DFT results

[r2SCAN] BaF4ORh (Pbcm): states at the Fermi level per eV per atom of its element (Ba 5d) = 0.009, states at the Fermi level per eV per atom of its element (Rh 4d) = 0.46, states at the Fermi level per eV per atom of its element (O 2p) = 0.16, states at the Fermi level per eV per atom of its element (F 2p) = 0.035
[r2SCAN] CuIn4Mg (I4/mcm): states at the Fermi level per eV per atom of its element (Cu 3d) = 0.065, states at the Fermi level per eV per atom of its element (In 5s) = 0.099, states at the Fermi level per eV per atom of its element (In 5p) = 0.31
[r2SCAN] BaS16Ta12 (Cm): states at the Fermi level per eV per atom of its element (Ba 5d) = 0.020, states at the Fermi level per eV per atom of its element (Ta 5d) = 0.17, states at the Fermi level per eV per atom of its element (S 3p) = 0.026
[r2SCAN] Se2SnTa (C2): states at the Fermi level per eV per atom of its element (Sn 5s) = 0.073, states at the Fermi level per eV per atom of its element (Sn 5p) = 0.38, states at the Fermi level per eV per atom of its element (Ta 5d) = 0.62, states at the Fermi level per eV per atom of its element (Se 4p) = 0.13
[r2SCAN] P4ScY3 (P2/c): states at the Fermi level per eV per atom of its element (Y 4d) = 0.083, states at the Fermi level per eV per atom of its element (Sc 3d) = 0.078, states at the Fermi level per eV per atom of its element (P 3p) = 0.073
[r2SCAN] Nb2VB2 (P4/mbm): states at the Fermi level per eV per atom of its element (Nb 4d) = 0.29, states at the Fermi level per eV per atom of its element (V 3d) = 0.74, states at the Fermi level per eV per atom of its element (B 2p) = 0.076
[r2SCAN] Bi4GdO8 (Cm): states at the Fermi level per eV per atom of its element (Gd 5d) = 0.013, states at the Fermi level per eV per atom of its element (Gd 4f) = 0.004, states at the Fermi level per eV per atom of its element (Bi 6s) = 0.041, states at the Fermi level per eV per atom of its element (Bi 6p) = 0.004, states at the Fermi level per eV per atom of its element (O 2p) = 0.058
[r2SCAN] Mg23TeY6 (Fm-3m): states at the Fermi level per eV per atom of its element (Y 4d) = 1.37, states at the Fermi level per eV per atom of its element (Te 5s) = 0.016, states at the Fermi level per eV per atom of its element (Te 5p) = 0.046